DFT results

When V3TiO8 (Cm) (-1.2% biaxial strain in the (001) plane) is calculated with PBEsol, the average DOS within approximately ±0.4 eV of the Fermi level is 0.419 states/eV per atom, the spin polarization near the Fermi level is 83.95 %, the largest single-site spin moment (m_max) is 1.047 μ_B, the E_strained − E_unstrained is 3.760 meV per atom and the half-trace of the in-plane stress tensor (compression negative) is -4.153 GPa.

We ran PBEsol on Ni9PtRu2 (P4/mmm) and found that its average DOS within approximately ±0.4 eV of the Fermi level is 1.525 states/eV per atom, its spin polarization near the Fermi level is -29.29 % and its largest single-site spin moment (m_max) is 1.028 μ_B.

We ran SCAN on ordered Mo5Ge1.5Si1.5 (Fmm2) (-3.6% uniaxial strain along [100]) and found that its average DOS within approximately ±0.4 eV of the Fermi level is 0.548 states/eV per atom.

We ran WC on FeMn3La4Si4 (Pmm2) (+1.5% biaxial strain in the (001) plane) and found that its average DOS within approximately ±0.4 eV of the Fermi level is 0.904 states/eV per atom, its spin polarization near the Fermi level is -38.24 % and its largest single-site spin moment (m_max) is 1.865 μ_B.

When Mo2CoNiP2 (P-62m) (+1% biaxial strain in the (0001) plane) is calculated with PBE, the average DOS within approximately ±0.4 eV of the Fermi level is 0.687 states/eV per atom, the E_strained − E_unstrained is 3.141 meV per atom and the half-trace of the in-plane stress tensor (compression negative) is 4.080 GPa.

We ran PBE+D3(BJ) on Sn2Mo2S7Se (Pm) and found that its average DOS within approximately ±0.4 eV of the Fermi level is 0.353 states/eV per atom.

When Bi2NbO6 (Pbca) (at 20 GPa) is calculated with r2SCAN, the average DOS within approximately ±0.4 eV of the Fermi level is 0.332 states/eV per atom.

We ran r2SCAN on W2Mo2GeSi7 (P4mm) (+2.4% biaxial strain in the (001) plane, other dimensions held) and found that its average DOS within approximately ±0.4 eV of the Fermi level is 0.102 states/eV per atom and its half-trace of the in-plane stress tensor (compression negative) is 11.43 GPa.

When MoTa4S8 (P-3m1) (+2.25% uniaxial strain along [0001], other dimensions held) is calculated with PBE+D3(BJ), the average DOS within approximately ±0.4 eV of the Fermi level is 0.487 states/eV per atom, the E_strained − E_unstrained is 1.641 meV per atom and the uniaxial normal stress (compression negative) is 1.402 GPa.

We ran LDA on Li3InO2 (Cmme) (remark: doubtful: it relaxed to a cell whose proportions differ from the given one's by over 8%) and found that its average DOS within approximately ±0.4 eV of the Fermi level is 0.166 states/eV per atom.

When NiCoFe2 (Amm2) is calculated with PBEsol, the average DOS within approximately ±0.4 eV of the Fermi level is 0.977 states/eV per atom, the spin polarization near the Fermi level is -56.84 % and the largest single-site spin moment (m_max) is 2.674 μ_B.

When VMg4N4 (P-43m) (no spin) is calculated with LAK (remark: doubtful), the average DOS within approximately ±0.4 eV of the Fermi level is 0.448 states/eV per atom.